Simulation summary

| crystal | system | method | remark | ¹⁷O C_Q [MHz] |
|---|---|---|---|---|
| amorphous InGaZnO4 of low density (4.75 g/cm³) | O atom (bonded to 2 In and 2 Zn at 1.97 to 2.34 Å), defect-free, quenched sample 3 | HSE06 on r2SCAN geometries | such values missed their lab check; a learned potential made the glass | -3.05 |